{"compound": "ordered Mg₀.₂₅Zn₀.₇₅O", "space_group": "I4̄2m", "system": "-3% biaxial strain in the (100) plane", "method": "GGA-PBE", "lattice parameter c [Å]": 8.949, "theoretical density [g cm⁻³]": 4.907, "average distance from each atom to its closest neighbor [Å]": 1.980, "shortest center-to-vertex distance in the O coordination polyhedron [Å]": 1.973, "longest center-to-vertex distance in the O coordination polyhedron [Å]": 1.993, "strain perpendicular to the (100) plane [%]": 4.165}
{"compound": "In₂AlAs₃", "space_group": "P3m1", "method": "B3LYP", "computed Eg^dir [eV]": 1.301}